Calculated properties

rev-vdW-DF2 predicts that H abstraction from adsorbed AlH(N(CH$_{3}$)$_{2}$) to give adsorbed Al(N(CH$_{3}$)$_{2}$) and adsorbed H on the Al-terminated NiAl(100) surface has a Al-H distance in the transition state (breaking bond) of 3.10 Å, a magnitude of the transition state's imaginary frequency (rigid slab) of 381 cm-1 and a zero-point correction to the forward barrier of -0.06 eV.